tetragonal zinc orthotitanate, $\mathrm{Mg_{Ti}}$
functional: r2SCAN, against HSE06's band edges
defect's acceptor level, above the valence-band top: 0.84 eV
defect's deepest level, from the nearer band edge: 1.23 eV

GaTi4N3 in P63/mmc, (10-12) surface
functional: DFT-PBEsol
surface energy: 2.2 J/m2

monoclinic Zn$_2$Ag$_{13}$ in C2/m, No. 12
functional: r2SCAN+rVV10
density: 10.27 g/cm³
energy above competing phases: 12 meV/atom
cohesive energy: 2.98 eV/atom
states at Fermi level: 0.25 per eV per atom

monoclinic In$_4$Mg$_8$CuLi$_3$S$_{16}$ in Cm, No. 8, (20$\bar{1}$)-oriented surface
functional: DFT-r2SCAN
surface energy: 0.6 J/m2

rhombohedral scandium oxide in R$\bar{3}$c, No. 167, start: r²SCAN
functional: GW (G0W0 from r2SCAN)
theoretical band gap: 6.8 eV
expt.: Sc2O3 (cubic, Ia-3): band gap 6.0 eV

hexagonal Al$_3$IrTi$_2$ in P6$_3$/mmc, No. 194
functional: DFT-r2SCAN
volume: 15 Å³/atom

orthorhombic perovskite lanthanum gallate, $\mathrm{Na_{i}}$
functional: the study of a defect (r2SCAN, against HSE06's band edges, with one trapped carrier's self-interaction removed)
defect's formation energy in mid-gap, under the growth that favours it: 4.03 eV
interstitial's formation energy in mid-gap, from its element: 3.13 eV

monoclinic FeZn$_8$Mg$_{18}$O$_{27}$ in C2/m, No. 12
functional: DFT-r2SCAN
bulk modulus: 174 GPa

triclinic AlMnCl$_6$ in P1, No. 1
functional: r2SCAN+rVV10
largest atomic moment: 3.62 μB
magnetisation: 0.00 T
lead of parallel spins over the best other order: -1 meV per magnetic atom

monoclinic CdCa$_2$Se$_3$ in Cc, No. 9
functional: DD-r2SCANH with spin-orbit coupling
excess of the least direct gap over the band gap by DD-r2SCANH: 0.02 eV

triclinic Te$_2$O$_3$F$_2$ in P$\bar{1}$, No. 2, (101)-oriented surface
functional: r2SCAN+rVV10
surface energy: 0.4 J/m2

orthorhombic IrMnY in Imma, No. 74, (103)-oriented surface
functional: DFT-r2SCAN
work function: 3.6 eV